[DFT-HSE06] Mg2Ge2P3Sb (C2): formation energy = -0.29 eV per atom
[DFT-HSE06] Pb7Se6Te (C2/m): calculated bandgap = 0.78 eV
[rev-vdW-DF2] BiSeBr (P63mc), sheet, 4 layers (remark: doubtful): conduction band minimum below the vacuum level = 6.17 eV
[r2SCAN+D3(BJ)] CaV2O5 (Cmcm): average volume per atom = 14.2 Å3/atom
[HSE06+D3(BJ)] ZrSn3S7Se (P1): calculated largest gap near E_F = 0.835 eV, calculated occupied-unoccupied gap = 0.835 eV
[SevenNet-l3i5+D3(BJ) (machine-learned potential)] Sb2S3 (P21/m), two-dimensional (2D) nanosheet, 1-layer slab: formation energy = -0.20 eV per atom
[DFT-r2SCAN] Ca4RhAg3 (R-3m): a = 5.115 Å, c-axis length = 24.95 Å
[r2SCAN+rVV10] Rb2LiRhBr6 (10-10) (P-3m1), 12.6 Å thick: surface energy γ = 0.20 J/m2
[DFT-r2SCAN] MgCu3Zn2, (10-10) film, about 11 Å thick, with Ni for the outermost Cu: work function = 4.27 eV
[AM05] Heusler HfNi2Ga (110), 6.4 Å thick: density of electronic states g(E) within roughly 0.2 eV on either side of the Fermi level = 0.494 states/eV per atom
[BEEF-vdW] Sr2Pt3AuGa4 (C222), Ge_Ga defect (site 1 of 3), 1-in-12 replacement: density of electronic states g(E) within roughly 0.4 eV on either side of the Fermi level = 0.475 states/eV per atom
[DFT-PBEsol] Sc2BiS (R-3m): bulk elastic modulus = 84 GPa
[B1WC] Be2ZnTe3 (Cc), V_Be[0] defect (site 2 of 2), 36-site supercell (remark: doubtful: a hybrid seldom loses a moment, so this one has probably kept a false state from its start): calculated largest gap near E_F = 2.415 eV, calculated occupied-unoccupied gap = 0.000 eV, net μ_spin per cell = 0.000 Bohr magnetons, largest local magnetic moment (spin contribution) = 0.002 Bohr magnetons
[HISS] BaSrCd2 (R3m): density of electronic states g(E) within roughly 0.4 eV on either side of the Fermi level = 0.768 states/eV per atom
[PET-OMAD-S (machine-learned potential)] InGa2Al3As6 (R3), Si substituting for As (site 2 of 4), 1 in 24: substitutional energy = 1.56 eV
[DFT-r2SCAN] TiVC (I-42d): average volume per atom = 12.0 Å3/atom